First-principles data

Crystal  Space group  System  observed  Theory  Remark  Result
ordered Sn0.125Si0.875C  Pmm2, #25  -  -  DFT-r2SCAN  -  energy of formation -0.16 eV/atom
BeCN2  I-4m2, #119  -  -  DFT-PBEsol  -  bulk modulus 122 GPa
Ag6InAl  R-3  (11-20) surface, 11.5 Å film  -  DFT (LDA)  -  work function 4.52 eV
SnGeTe3(010) surface  Ima2, #46  18.9 Å thick film  -  DFT-r2SCAN  doubtful: it includes the strain energy of another functional's geometry  surface energy 0.14 J/m2
Zr2PtSi2 (zirconium platinum silicide)  P4/mbm, #127  (100) facet, 9.5 Å thick film  -  DFT-PBEsol  -  work function 3.64 eV
Fe4Ge (iron germanide)  I4/m, #87  (110) facet, 8.7 Å thick film  -  DFT-r2SCAN  -  density of states within about 0.2 eV of the Fermi level 0.769 states/eV per atom; spin polarisation near the Fermi level -58.29 %; largest spin moment on one atom 2.870 μB
moissanite-6H (silicon carbide)  -  point defect Au_Si (site 3 of 3), on 1 of 24 sublattice sites  -  DFT-HSE06  doubtful  net spin moment of the cell 0.500 μB; largest spin moment on one atom 0.115 μB
Ra2ZrSnO6 (radium zirconium tin oxide)  Fm-3m, #225  point defect Rb_Ra, on 1 of 8 sublattice sites  -  SCAN  -  largest spin moment on one atom 0.041 μB
H6CdI2C2N2O2  P-1, #2  point defect Si_C, on 1 of 4 sublattice sites  -  HSE06+D3(BJ)  -  computed widest gap near the Fermi level 4.234 eV; computed gap between filled and empty levels 4.234 eV
Mg2ZnS2Se(100) surface  Cmc2_1, #36  17.9 Å thick film  -  PET-MAD-S 1.6+D3(BJ) (machine-learned potential)  -  surface energy 0.77 J/m2
MgLaScIn intermetallic  F-43m, #216  point defect Sc_La^{0}, relative to the pure elements, supercell of 32 atoms  -  DFT-r2SCAN  -  defect formation energy 0.33 eV
La3Cu4P4O2  I4/mmm, #139  -  -  DFT-PBEsol  -  volume 16.3 Å³/atom
Heusler-type trimanganese silicide  -  -  ordered moment = 1.72 μB (D0_3, for Mn, 4.2 K, C site)  DFT-PBEsol  doubtful  density of states within about 0.4 eV of the Fermi level 0.962 states/eV per atom; spin polarisation near the Fermi level 66.29 %; largest spin moment on one atom 2.256 μB
Pt8Al intermetallic  I4/mmm, #139  (100) facet, 8.3 Å thick film  -  DFT (LDA)  -  work function 5.30 eV
Ga4NAs3  Amm2, #38  point defect V_Ga^{0} (next to 2 N), simulation box of 32 atoms  -  DFT-r2SCAN  -  density of states within about 0.4 eV of the Fermi level 0.268 states/eV per atom
tellurium trioxide(10-10) surface  R-3c, #167  5.7 Å thick film  -  DFT-PBEsol  -  electron affinity 7.62 eV